First-principles data

Task: estimate the r2SCAN result for the recoil ejection of F from the surface of fluorinated rutile GeO2(110), with 5.6 terminal F and 5.6 bridging F per nm² (outermost F atom with 1 F-Ge bond to the surface, recoil along the outward surface normal, 1.07 nm² cell, 0 K).
Answer: F–Ge bond length to the surface before the recoil 1.74 angstrom, net atomic charge from Bader analysis of the F atom about to be kicked -0.65 e and mean Bader charge on the bonded Ge neighbors before the kick 2.45 e